Computed values

| Formula | Space group | Case | Theory | Remark | Result | measured |
|---|---|---|---|---|---|---|
| rhombohedral CoRhBr6 | R-3, #148 | - | DFT (r2SCAN) | - | electronic density of states near the Fermi level (within about 0.2 eV) 0.648 states/eV per atom; spin polarization ratio near the Fermi energy -43.45 %; highest spin magnetic moment among all atomic sites 2.541 Bohr magnetons | - |
| CoPtV2Si4 | Pm | - | vdW-DF-cx | - | electronic density of states near the Fermi level (within about 0.2 eV) 0.492 states/eV per atom; spin polarization ratio near the Fermi energy 5.74 %; highest spin magnetic moment among all atomic sites 0.260 Bohr magnetons | - |
| tetragonal BaPtPb3 | I4mm, #107 | - | DFT (r2SCAN) | doubtful | electronic density of states near the Fermi level (within about 0.2 eV) 0.353 states/eV per atom | - |
| tetragonal VCrPt6 | P4/mmm, #123 | (001) biaxial strain, ε = +0.75% | hybrid DFT (HSE06) | - | electronic density of states near the Fermi level (within about 0.2 eV) 0.525 states/eV per atom; spin polarization ratio near the Fermi energy 39.98 %; highest spin magnetic moment among all atomic sites 3.553 Bohr magnetons; elastic strain energy 1.353 meV per atom; average of the two in-plane principal stresses (tension taken as positive) 2.055 GPa | - |
| tetragonal MnAgIn2Te4 | I-42m, #121 | - | DFT (LDA) | - | electronic density of states near the Fermi level (within about 0.2 eV) 0.357 states/eV per atom; spin polarization ratio near the Fermi energy -79.81 %; highest spin magnetic moment among all atomic sites 3.704 Bohr magnetons | - |
| NbSnS2Se2 | P-3m1 | +0.5% biaxial strain in the (0001) plane | vdW-DF-cx | - | electronic density of states near the Fermi level (within about 0.2 eV) 0.387 states/eV per atom | - |
| monoclinic VNi2Si | P21/m, #11 | - | AM05 | - | electronic density of states near the Fermi level (within about 0.2 eV) 0.698 states/eV per atom | - |
| rock-salt PuSb | - | - | DFT (r2SCAN) | - | electronic density of states near the Fermi level (within about 0.2 eV) 2.550 states/eV per atom; ⟨vF⟩ 1.014 10⁵ m/s; spin polarization ratio near the Fermi energy 97.55 %; highest spin magnetic moment among all atomic sites 5.106 Bohr magnetons; energy per atom referenced to the Pm-3m structure -154.9 meV per atom | ordered moment = 0.63 μB (for Pu) |